Computed values

HSE06 gives the (001) surface plane of BaSn2O3 in #74 (15.4 Å thick layer) a calculated lowest direct band-gap energy E_dir of 1.729 eV.